Calculated properties

crystal, symmetry, functional, colour CIELAB (L*), colour CIELAB (a*), colour CIELAB (b*), colour CIELAB (C*)
Au1 In1 Sn1, Pnma, r²SCAN, 90, -3, 6, 7
YRh2In, P4/mmm, r²SCAN, 80, -3, 8, 9
CuMn2O4, I41/amd, r2SCAN+U, 62, 19, 39, 43
dihafnium nitride (Hf2N), I41/amd, r²SCAN, 76, 4, -1, 4